3C-carborundum
functional: r²SCAN
longitudinal sound velocity vl (polycrystalline): 12.45 km s⁻¹
transverse acoustic velocity vT in polycrystalline form: 7.963 km s⁻¹
Debye temperature from elastic constants: 1196 K
experiment: longitudinal speed of sound 11.2 km/s (cubic), Debye temperature 1200 K (3C, quoted as acoustic-phonon Debye temperature, approximate); SiC (phase not stated): transverse speed of sound 7.5 km/s (ceramic, 298 K, hot-pressed)

ScZrW₄ [F4̄3m, no. 216]
functional: PET-OMAD-S (machine-learned potential)
longitudinal sound velocity vl (polycrystalline): 4.733 km s⁻¹
transverse acoustic velocity vT in polycrystalline form: 2.369 km s⁻¹
Debye temperature from elastic constants: 301.4 K

Zn₃Al₃Sb₂AsSe₃ [Cm, no. 8]
functional: GGA-PBEsol
longitudinal sound velocity vl (polycrystalline): 4.601 km s⁻¹
transverse acoustic velocity vT in polycrystalline form: 2.529 km s⁻¹
Debye temperature from elastic constants: 288.2 K

PbB₂ZrSO₅ [P1, no. 1]
functional: GGA-PBEsol
longitudinal sound velocity vl (polycrystalline): 4.517 km s⁻¹
transverse acoustic velocity vT in polycrystalline form: 2.420 km s⁻¹
Debye temperature from elastic constants: 335.1 K